crystal & symmetry & system & method & result & measured \\
\hline
AlTi$_{3}$ & P6$_{3}$/mmc & - & DFT (r2SCAN) & density 4.28 g/cm³; energy above competing phases -41 meV/atom; cohesive energy 4.70 eV/atom; states at Fermi level 0.53 per eV per atom & density = 4.183 g/cm³ (α2, D0_19) \\
InPd$_{2}$Dy$_{2}$(210) slab & P4/mbm & - & DFT (r2SCAN) & work function 3.99 eV & - \\
Sr3V2O8 & R-3m & - & r2SCANh & formation energy -3.13 eV per atom & - \\
Mg$_{4}$Te$_{3}$Se & P$\bar{4}$m2 & - & r2SCAN+rVV10 & hydrostatic piezoelectric coefficient 0.0 pC/N; largest piezoelectric shear coefficient 9.1 pC/N; largest coupling of a shear thickness vibration 2.4 % & - \\
Be$_{2}$Ni$_{3}$Si & P$\bar{3}$m1 & - & DFT (PBEsol) & density 6.52 g/cm³; energy above competing phases 2 meV/atom; states at Fermi level 0.48 per eV per atom & - \\
Sn$_{5}$Ga$_{2}$La$_{4}$ & P2/m & - & PBEsol with the coupling to phonons & Sommerfeld coefficient γ 10.30 mJ/(mol K²) & - \\
zinc-blende CdTe & - & temperature: 300 & Boltzmann equation in the hybrid HSE06 & mean lattice thermal conductivity at 300 K by the Boltzmann equation in HSE06 6.84 W/(m K); lattice thermal conductivity in its worst direction at 300 K by the Boltzmann equation in HSE06 6.84 W/(m K); ratio of the best direction's lattice thermal conductivity to the worst's at 300 K by the Boltzmann equation in HSE06 1.00; mean width of the phonons, as a share of their frequency, at 300 K by the Boltzmann equation in HSE06 2.20 % & thermal conductivity = 5.85 W/(m K) (sphalerite, 300 K) \\
AgGaSiO4 & R3c & - & DFT (PBEsol) & density 3.46 g/cm³; energy above competing phases 118 meV/atom & - \\
Al$_{3}$Sc$_{2}$ & Fdd2 & - & DFT (r2SCAN) & spin polarisation of the current, negative for the minority spin 0.00 %; lowest plasma frequency of any direction 2.63 eV; highest plasma frequency of any direction 3.47 eV; resistivity times mean free path 16.5 10⁻¹⁶ Ω m²; resistivity times mean free path, along the best axis 14.3 10⁻¹⁶ Ω m²; resistivity times mean free path, along the worst axis 23.6 10⁻¹⁶ Ω m² & - \\
CsSbS2 & P21/c & - & DFT (r2SCAN) & electronic permittivity 5.21 & - \\
Lu2HgO4 & P-3m1 & temperature: 300 & hybrid DFT (HSE06) & lattice thermal conductivity in its best direction at 300 K by the Boltzmann equation in HSE06 5.67 W/(m K); mean lattice thermal conductivity with one isotope of each element at 300 K by the Boltzmann equation in HSE06 5.46 W/(m K); share of the heat-carrying phonons' scattering that is by four-phonon collisions at 300 K by the Boltzmann equation in HSE06 7.0 %; free path beyond which half of the heat is carried at 300 K by the Boltzmann equation in HSE06 38.8 nm; lattice thermal conductivity along a at 300 K by the Boltzmann equation in HSE06 5.32 W/(m K); lattice thermal conductivity along b at 300 K by the Boltzmann equation in HSE06 5.32 W/(m K) & - \\
hexagonal perovskite Ta$_{4}$Ba$_{5}$O$_{15}$ & - & temperature: 300 & Boltzmann equation in PET-MAD, on a structure that the potential relaxed and DFT didn't & share of the lattice thermal conductivity that is tunnelling between modes at 300 K by the Boltzmann equation in a learned potential 12.48 %; share of the heat-carrying phonons' scattering that is by four-phonon collisions at 300 K by the Boltzmann equation in a learned potential 5.3 %; free path beyond which half of the heat is carried at 300 K by the Boltzmann equation in a learned potential 17.5 nm; lattice thermal conductivity along a at 300 K by the Boltzmann equation in a learned potential 4.25 W/(m K); lattice thermal conductivity along b at 300 K by the Boltzmann equation in a learned potential 4.25 W/(m K); lattice thermal conductivity along c at 300 K by the Boltzmann equation in a learned potential 2.31 W/(m K) & - \\
BaW$_{2}$O$_{12}$As$_{2}$ & P2$_{1}$/c & - & DFT (r2SCAN) & lattice thermal conductivity along a at 300 K by the Boltzmann equation in r2SCAN 3.27 W/(m K); lattice thermal conductivity along b at 300 K by the Boltzmann equation in r2SCAN 1.59 W/(m K); lattice thermal conductivity along c at 300 K by the Boltzmann equation in r2SCAN 2.00 W/(m K); free path beyond which half of the heat is carried at 300 K by the Boltzmann equation in r2SCAN 15.4 nm; mean lattice thermal conductivity with one isotope of each element at 300 K by the Boltzmann equation in r2SCAN 2.28 W/(m K); share of the heat-carrying phonons' scattering that is by four-phonon collisions at 300 K by the Boltzmann equation in r2SCAN 11.8 % & - \\
SnAlF$_{5}$ & Immm & - & hybrid DFT (HSE06) & computed band gap 4.91 eV & - \\
Ca3Al2O6 & R-3 & - & r2SCAN+rVV10 & density 3.00 g/cm³; energy above competing phases 91 meV/atom; cohesive energy 6.10 eV/atom & Ca3Al2O6 (phase not stated): density = 3.038 g/cm³ (298 K, cubic) \\
Zr2Fe3Ge & P63/mmc & - & DFT (r2SCAN) & formation energy -0.39 eV per atom & - \\